Simulation summary

We ran LDA on Rb2GeSe3 (No. 12) (-1.5% isotropic strain within the (001) plane) and found that its effective mass of electrons is 0.83 m_e.